First-principles data

Formula	Space group	Method	K_0 [GPa]
monoclinic Gd24YGa7O48	Cm	r2SCAN	142
cubic Ti3TaN	Pm-3m	r2SCAN+rVV10	191
orthorhombic CaNiIn2	Cmcm	r2SCAN	64
trigonal SnSb4Se4	P-3m1	r2SCAN+rVV10	36